Calculations on Ni₆AlP₂Se₄ (R3m, rhombohedral) with r²SCAN+rVV10 yield a D_calc of 6.27 g/cm³ and a cohesive energy (E_coh) of 4.44 eV atom⁻¹.
With r²SCAN+rVV10, we obtain for K₂SiC₂₃N(PF₆)F₆ (P1, triclinic) a D_calc of 2.33 g/cm³ and a cohesive energy (E_coh) of 6.32 eV atom⁻¹.